Calculated properties

Within HSE06 with spin-orbit coupling where it matters, at 300 K, Ga2CdO4 (space group Pnma) is found to have a HSE06 electron DOS mass of 0.23 m_e. Within HSE06 with spin-orbit coupling where it matters, at 300 K, Mg2Ge2AsP3 (space group C2) is found to have a HSE06 electron DOS mass of 0.46 m_e. Within HSE06 with spin-orbit coupling where it matters, at 300 K, α-cristobalite GaPO4 is found to have a HSE06 electron DOS mass of 0.52 m_e. orthorhombic ZnSiN2 (space group Pna21) was studied in HSE06 with spin-orbit coupling where it matters, at 300 K, where its HSE06 electron DOS mass equals 0.35 m_e.